First-principles data

Compound & Symmetry & System & Theory & Remark & Result & experimental value \\
\hline
zinc blende Al0.83Sc0.17N with La on 8.33% of the cation sites & - & stress-free, one quasi-random Al36Sc8La4N48 cell & DFT (r2SCAN) & not checked against measurements & lattice parameter a 4.550 angstrom & - \\
the reaction cyclo[CH2CH2CH2CHCHCH]* → chd* + H* on Si-terminated TiSi(210) (axes b < c < a) & - & chd: 1,3-cyclohexadiene & RPBE//rev-vdW-DF2 & - & intrinsic activation energy of the surface step, from the adsorbed reactant 1.00 eV & - \\
hexagonal GaN & - & point defect $\mathrm{Ir_{Ga}}$, defects of charge +2 at 1×10²⁰ cm⁻³, no scattering by free electrons or holes, mean over crystal directions & PBEsol (partly with r²SCAN force constants) + T-matrix and Boltzmann transport & the same calculation in r2SCAN missed its lab check on dopants that give free carriers; the defect's scattering is probably a little low; from a small supercell, whose images affect the defect strongly & relative decrease in lattice thermal conductivity κ$_L$ at 300 K 64 %; excess thermal resistivity at 300 K 8.0 m K/kW & - \\
ferroelectric o-phase (Pca21) Hf$_{0.5}$Zr$_{0.5}$O$_2$ (001) layer between two grounded Ti-terminated TiN (111) contacts & - & 8 cation planes thick, ordered alloy, rock-salt TiN strained to fit the film, abrupt single-domain model, polarization counted from cubic fluorite, with 1/2 O removed for each outermost cation at its top interface, at the top electrode & LDA on r²SCAN+rVV10 geometries & the same calculation in r2SCAN+rVV10 missed its lab check; includes any change in the interface's bonding & Δφ$_{Bn}$ on switching P from pointing toward the electrode to pointing away from it 0.32 eV & - \\
native cobalt oxide, modelled as wurtzite CoO(0001) with 5.7 bridging OH/nm² & - & reaction OH* + aniline → NHPh* + H2O, slab cell with a surface area of 1.40 nm² & r²SCAN+rVV10 & this method missed its lab check on barriers & energy of the transition state with respect to the separated reactants -0.79 eV & - \\
cubic V & Im$\bar{3}$m & - & RPBE & not checked against measurements & λ 1.47; transport EPC constant λ$_{tr}$ 1.41; logarithmic average phonon frequency ω$_{log}$ 16.9 meV & electron–phonon coupling constant 0.6 (empirical, from tunnelling, Tc and specific heat) \\
substitutional Rh on the Ir site in amorphous Ir$_{45}$Ta$_{55}$ & - & site-averaged & RPBE on r²SCAN geometries & the same calculation in r2SCAN missed its lab check; a learned potential made the glass; only 2 sites gave a value; sites were chosen for an easy hop of the host's atom & Q − Q$_{self}$ for the vacancy hop, with Ir as the self-diffusing atom (barrier difference less binding) -0.10 eV & - \\
the gas-phase ion-pair formation e⁻ + SiH(NH2)3 → SiH(NH2)2⁺ + NH2⁻ + e⁻ & - & - & r²SCAN-D4//ωB97X-D3(BJ) & not checked against measurements & 0 K thermochemical threshold energy 9.86 eV & - \\
tetragonal TiAlN$_2$ & I4$_1$/amd & point defect $\mathrm{Co_{Al}}$, alloy with ordered site occupancies & DFT (r2SCAN) & - & net Bader charge of cobalt 0.92 e; Co site moment, m(Co) 2.01 μ_B; defect relaxation volume 1.3 Å³; nearest Co–N separation 2.10 angstrom & - \\
ring opening of adsorbed cyclo[BBB] to adsorbed BBB on Ru(0001) & - & - & harmonic transition-state theory on optB88-vdW//rev-vdW-DF2 & the same calculation in rev-vdW-DF2 missed its lab check on barriers & log10(k$_f$/s⁻¹) at 200 °C 12.0; log10(k$_f$/s⁻¹) at 300 °C 12.2; log10(k$_f$/s⁻¹) at 400 °C 12.3; log10(k_−1/s⁻¹), reverse step, T = 300 °C 4.5 & - \\
amorphous SiCN:H dielectric whose H atomic fraction is 39% (represented by Si$_{36}$N$_{22}$C$_{28}$H$_{54}$) & - & reaction Si-N + NH3 → Si-NH2 + H-N of one molecule with one Si-N bond, one Si–N bond (1.77 Å) selected for a low-lying TS, with 2 N and 2 C on the attacked Si, and 1 H and 2 Si on the leaving N, whose other bonds make angles of 116° and 118° with it & PBE0-D3(BJ) on r²SCAN+rVV10 geometries & not checked against measurements; the glass is a bond-switching model & energy of the pre-reaction complex relative to the gas-phase molecule and the bare glass -0.45 eV & - \\
t-ZrO$_2$:Sr (P42/nmc) with 3.12% Sr on the cation sublattice and 1.56% charge-compensating V_O on the O sublattice & - & on a (111) polar-phase template at 0% epitaxial strain, in its own energetically favored orientation, one Zr$_{31}$SrO$_{63}$ quasirandom configuration & DFT (PBEsol) & not checked against measurements & shortest pseudocubic lattice parameter 5.091 angstrom; intermediate pseudocubic lattice parameter 5.095 angstrom; longest pseudocubic lattice parameter 5.190 angstrom & - \\
non-crystalline In-Ga oxide of metal composition In:Ga = 1:5 & - & O atom (bonded to 2 In and 1 Ga; 2.74 Å from the defect) at an O vacancy holding one H (charge +1; as H on metal; the missing O was bonded to 3 Ga; nearest metals Ga at 1.8 Å, Ga at 1.8 Å, Ga at 2.2 Å, Ga at 3.5 Å and Ga at 3.9 Å) & DFT (r2SCAN) & such values missed their lab check; a learned potential made the glass & ¹⁷O quadrupolar coupling constant C_Q 5.75 MHz; electric field gradient asymmetry parameter 0.48 & - \\
MoO adsorbate on the Si termination of hexagonal MoSi$_2$(10$\bar{1}$1) & - & - & r²SCAN+rVV10//rev-vdW-DF2 & the same calculation in rev-vdW-DF2 missed its lab check & formation energy E$_f$ with respect to solid molybdenum and gaseous H$_2$O and H$_2$ -0.37 eV & - \\
decomposition of adsorbed RhCl(CO)2 to adsorbed RhCl(CO) and adsorbed CO on Rh(111) with 11.9 preadsorbed H atoms per nm² & - & simulation cell of 1.01 nm² in the surface plane & harmonic transition-state theory on r²SCAN+rVV10//rev-vdW-DF2 & the same calculation in rev-vdW-DF2 missed its lab check on clean surfaces' barriers; the slab's lower magnetic state isn't used; may be too fast, as any rise to the separated fragments isn't counted & log10(k$_f$/s⁻¹) at 200 °C 11.4; log10(k$_f$/s⁻¹) at 300 °C 11.6; log10(k$_f$/s⁻¹) at 400 °C 11.8; base-10 logarithm of the reaction probability per incident gas molecule at 300 °C, if not blocked by the layer 0.0 & - \\
interstitial H in a non-crystalline In-Ga-Zn mixed oxide (In:Ga:Zn = 2:1:1 by moles of metal) & - & - & hybrid DFT (HSE06) & a learned potential made the glass; probably too shallow; leaves out levels buried in the valence band & standard deviation over sites of the occupied Kohn-Sham level of H, charge -1 0.23 eV & - \\